DFT results

According to r²SCAN+U, Sr₂CrOsO₆ in No. 126 has a mass density of 7.15 g cm⁻³ and an energy relative to competing phases of 7 meV/atom.